{"compound": "wurtzite AlN with Mg on 12.5% of the cation sites and Zr on 12.5% of the cation sites, with the dopants filling adjacent basal planes in turn", "system": "stress-free, Al36Mg6Zr6N48 cell", "method": "r²SCAN+rVV10", "density [g/cm³]": 3.595, "effective polar phonon frequency (perpendicular to c) [cm-1]": 612, "effective polar phonon frequency (along c) [cm-1]": 581}